At the r2SCAN+rVV10 level, the etch step (*O)3Si(OH) + HF(g) + NH3(g) → (*O)3SiF + H2O(g) + NH3(g) (HF replacing OH, with NH3 as the proton's relay) on amorphous SiO2 (4.1 OH/nm²) (at one SiO₄ unit with initial-state Si–O distances of 1.60, 1.63, 1.64 and 1.64 Å, lateral cell area 1.45 nm²) (remark: one patch of a glass that a learned potential made; one site of one small amorphous model; the surface is metastable, as it has a lower form) shows a length of the newly formed Si-F bond in the product of 1.59 Å.